orthorhombic InRhVO6 (Cmcm, No. 63) was studied in r²SCAN (remark: the magnetic order is undecided), where its net magnetic moment μ equals 0.04 μB/atom.
Within r2SCAN+U, Cd2FeOsO6 (P21/c) (remark: the magnetic order is undecided) is found to have a net magnetic moment μ of 0.00 μB/atom.
Within r²SCAN, hexagonal YAlB4 (P6/mmm, No. 191) is found to have a net magnetic moment μ of 0.00 μB/atom.
triclinic KCuCl2F (P-1, No. 2) was studied in r²SCAN (remark: the magnetic order is undecided), where its net magnetic moment μ equals 0.00 μB/atom.
monoclinic Ba2Sc2Te5 (C2/m, No. 12) was studied in r²SCAN, where its net magnetic moment μ equals 0.00 μB/atom.
monoclinic NiIrCl5 (C2/m, No. 12) was studied in r2SCAN+U+rVV10 (remark: the magnetic order is undecided), where its net magnetic moment μ equals 0.29 μB/atom.
Ag2TaSbO6 (Imm2) was studied in r²SCAN, where its net magnetic moment μ equals 0.00 μB/atom.
Within r2SCAN+U, triclinic CaMnO(SeO3) (P-1, No. 2) is found to have a net magnetic moment μ of 0.00 μB/atom.
monoclinic NaBa2B17C (Cm, No. 8) was studied in r²SCAN, where its net magnetic moment μ equals 0.00 μB/atom.
Within r2SCAN+U, triclinic Hf2TiO5 (P1, No. 1) is found to have a net magnetic moment μ of 0.00 μB/atom.
Within r²SCAN, rhombohedral SrSb2B2O7 (R32, No. 155) is found to have a net magnetic moment μ of 0.00 μB/atom.
monoclinic MnTiIrO6 (Pc, No. 7) was studied in r2SCAN+U (remark: the magnetic order is undecided), where its net magnetic moment μ equals 0.33 μB/atom.